## Cu2PbGeS4 [I-4], -2.4% (001) biaxial strain
PBEsol results
V/N: 20.9 A^3/atom

## WAl12 [Im-3]
PBEsol results
V/N: 16.5 A^3/atom

## CaF2 [Fm-3m], -3% biaxial strain in the (001) plane
PBEsol results
calculated density: 3.385 g/cm³
average nearest-neighbor distance: 2.318 angstrom
shortest F nearest-neighbour distance: 2.318 angstrom
longest F–X distance (X = first-shell neighbor): 2.318 angstrom
lattice strain perpendicular to the (001) planes: 1.887 %
measured: unstrained CaF2 (Fm-3m): density 3.18 g/cm³ (natural)

## Co2Ni2GeSi3 [Pm], -4.5% biaxial strain in the (100) plane
GFN1-xTB (tight binding) results
V/N: 12.4 A^3/atom

## cubic LaOF [F-43m]
PBE results
calculated density: 6.031 g/cm³
average nearest-neighbor distance: 2.496 angstrom
unit cell dimension a: 5.764 angstrom
minimum La–neighbor distance d_min: 2.496 angstrom
measured: LaOF (phase not stated): density 6.02 g/cm³

## V6AlSiC4 [P-6m2]
PET-MAD-S 1.6 (machine-learned potential) results
remark: without LO-TO splitting
maximum zone-center phonon frequency (no LO-TO splitting): 683 1/cm

## TaHfSi2 [R-3m]
MACE-MPA-0 (machine-learned potential) results
formation energy: -0.36 eV/atom

## HfTi2Ni2Si3 [Pm]
LAK results
D(E) averaged from about 0.2 eV below to about 0.2 eV above E_F: 0.789 states/eV per atom

## LiAuCl2 [Amm2]
PBEsol results
formation energy: -0.78 eV/atom

## Ba2RuTaO6 [Fm-3m]
WC results
total magnetic moment per atom: 0.09 μB per atom

## Mn3RuSn4 [R3], at 4 GPa
SevenNet-0 (machine-learned potential) results
remark: doubtful: it relaxed to a cell whose proportions differ from the given one's by over 8%
V/N: 17.3 A^3/atom

## Ga5P2As3 [Imm2], +1% uniaxial strain along [010]
PBEsol results
E(ε) − E(0): 0.763 meV/atom
uniaxial stress (+ tensile, − compressive): 1.210 GPa

## Pt7NiGe3Si5 [Pm], -2.4% biaxial strain in the (001) plane
MACE-MPA-0 (machine-learned potential) results
E(ε) − E(0): 13.09 meV/atom
mean in-plane stress (negative in compression): -5.769 GPa

## NbSSe [P-6m2], P-6m2 order with 5% unlike pairs
PBE+D3(BJ) results
remark: doubtful
D(E) averaged from about 0.4 eV below to about 0.4 eV above E_F: 0.701 states/eV per atom

## TiVP2 [Imm2], +0.8% (010) biaxial strain
LDA results
remark: doubtful: the smearing may have much effect on the result
D(E) averaged from about 0.2 eV below to about 0.2 eV above E_F: 0.916 states/eV per atom
mean magnitude of the group velocity on the Fermi surface: 1.848 10⁵ m/s
largest local magnetic moment (spin contribution): 0.000 μB

## TaWS2Se2 [P-6m2]
PBEsol results
D(E) averaged from about 0.2 eV below to about 0.2 eV above E_F: 0.450 states/eV per atom